Simulation summary

[r2SCAN meta-GGA] carbon (C) (Fd3̄m), B_{C}–Sn_{C} complex, defect charge +1, point group C3v: mean distance from B to 3 C neighbours (for the defect's B) = 1.526 Å, net spin moment = 0 μB